DFT results

Compound; Symmetry; Case; Method; Remark; log₁₀ K_pair at 100 °C (dilute-limit equilibrium ratio of pair concentration to the product of isolated-solute concentrations, all per host atom); log₁₀ K_pair at 400 °C (dilute-limit equilibrium ratio of pair concentration to the product of isolated-solute concentrations, all per host atom)
molybdenum (Mo); Im-3m, cubic; Si-F complex (substitutional Si and off-center substitutional F on two Mo sites), periodic simulation cell of 108 sites; RPBE on rescaled r2SCAN geometries; "not checked against measurements; may include binding to the vacancy beside F; only an order of magnitude, with no vibrational entropy"; 4.8; 3.0